Formula  System  Theory  Remark  ⁷¹Ga quadrupole coupling C_Q (eQV_zz/h) [MHz]
a-InGaZnO$_4$ (cooling rate 270 K/ps)  Ga atom (bonded to 4 O and 1 H; to 4 O without the defect; 1.80 Å from the defect) at an O vacancy with one H 4.0 Å away (charge +1; as H on metal; the missing O was bonded to 1 In and 2 Zn; the metals nearest to the vacant site are Zn at 1.8 Å, In at 2.2 Å, Zn at 2.3 Å, In at 2.8 Å and Ga at 3.1 Å)  LAK on r²SCAN geometries  such values missed their lab check; a learned potential made the glass; includes a lasting rearrangement of the glass  -21.6